{"compound": "CH3C(O)CC(CH)O* on Ir(211)", "method": "rev-vdW-DF2", "shortest bond from adsorbate C to surface Ir [Å]": 2.05, "shortest bond from adsorbate O to surface Ir [Å]": 2.07, "longest C-C bond length within the adsorbate [Å]": 1.50, "longest C-O bond length within the adsorbate [Å]": 1.30}